DFT results

formula	symmetry	functional	mean atomic volume [Å^3/atom]
YRh2Zn3	P6/mmm, hexagonal	DFT (LDA)	15.8
Mn3CoRu5Bi3	Imm2, orthorhombic	MACE-MPA-0 (machine-learned potential)	15.8